rhombohedral intermetallic Au5Zn (R32), (01-12) slab / r2SCAN meta-GGA / surface energy per unit area: 0.9 J m-2
Ra7Ti8O24 (Pm-3m), (210) surface / r2SCAN+rVV10 / surface energy per unit area: 1.1 J m-2
trigonal GeSi7C8 (P3m1), (0001) slab / r2SCAN meta-GGA (remark: may be polar) / surface energy per unit area: 3.8 J m-2
tetragonal magnesium mercury zinc selenide (Mg2HgZnSe4) (I-42m), (114) slab / r2SCAN+rVV10 / surface energy per unit area: 0.6 J m-2
monoclinic calcium scandium hafnium nitride (Ca3Sc2Hf5N10) (C2/m), (100) slab / r2SCAN meta-GGA / surface energy per unit area: 1.0 J m-2
orthorhombic strontium indium oxide (SrIn2O4) (Pnma), (001) slab / r2SCAN meta-GGA / surface energy per unit area: 1.2 J m-2
Mg4MnTaN6 (Fdd2), (010) surface / r2SCAN meta-GGA / surface energy per unit area: 1.1 J m-2
Ta3Re3O (Fd-3m), (211) surface / r2SCAN meta-GGA / surface energy per unit area: 2.5 J m-2